First-principles data

Task: estimate the PBEsol result for Be5Cd [R32] (remark: doubtful: the cell and its end members may not have kept one structure).
Answer: ΔE_mix vs. P63/mmc Be and P63/mmc Cd 295.0 meV/atom